At the r²SCAN+rVV10 level, spinel magnesium orthogermanate shows a Fröhlich coupling α of the electrons of 1.41, a binding of the electrons' large polaron of 125.4 meV, a mass of the electrons' large polaron of 0.457 mₑ, a Fröhlich coupling α of the holes of 3.71, a binding of the holes' large polaron of 342.1 meV and a mass of the holes' large polaron of 6.908 mₑ.
According to r²SCAN, PbZrO4 in P2/c has a Fröhlich coupling α of the electrons of 1.54, a binding of the electrons' large polaron of 109.3 meV, a mass of the electrons' large polaron of 0.758 mₑ, an electronic permittivity behind the polarons of 5.41, a static permittivity behind the polarons of 22.0 and a mean energy of the longitudinal polar phonons of 69 meV.